HfZrGa6 (I4mm), spin-orbit: if heavy by the Boltzmann equation for a metal (on r²SCAN's electron-phonon coupling, with PBEsol's spin-orbit correction) -> intrinsic (phonon-limited) resistivity ρe-ph at T = 300 K (r²SCAN plus SOC correction, if any) 13.82 micro-ohm cm, electrical resistivity due to phonon scattering at 300 K in the direction of highest conductivity (r²SCAN plus any spin-orbit coupling correction) 11.24 micro-ohm cm, maximum-to-minimum directional resistivity ratio from r2SCAN with any spin-orbit coupling correction 2.27, r2SCAN electron mean free path at 300 K, including any spin-orbit correction 13.9 nm, Drude relaxation time at 300 K (r2SCAN, with any spin-orbit correction) 14.3 fs, electrical resistivity of a square nanowire 8 nm wide at 300 K (r2SCAN, with any SOC correction) 29.0 micro-ohm cm
Ga6N5 (P3m1) by r2SCAN meta-GGA -> spectral width of the transparent region above the lowest plasmon frequency 0.24 eV, energy width of the hyperbolic regime 1.08 eV, metric chroma (C*) 8, perceptual lightness L* 44, redness (a*) 5, b* (yellowness/blueness) -6
AlSi3C3N (R3m) by r²SCAN+rVV10 -> calculated band gap Eg 1.68 eV
YReCo (Imma) by r2SCAN meta-GGA -> formation energy -0.10 eV/atom
KBaTiNbO6 (R3m) by r2SCAN meta-GGA -> algebraically smallest principal piezoelectric strain constant under a polar-axis field 6.0 pC/N, k²_max (thickness-shear mode) 88.0 %
TmS2 (P4/nmm) by r²SCAN+rVV10 (remark: 4f moments left out) -> net magnetic moment μ 0.00 Bohr magnetons per atom
weberite-type Ca2Sb2O7 by G0W0 with spin-orbit coupling -> calculated band gap Eg 4.65 eV [measured: band gap 3.9 eV (weberite)]
LiAl3Si6 (Cmmm) by r2SCAN meta-GGA -> crystallographic density Dx 2.42 g/cc, E_compound − E_competing phases 120 meV atom⁻¹, cohesive energy (E_coh) 3.99 eV/atom, D(EF) 0.18 per eV per atom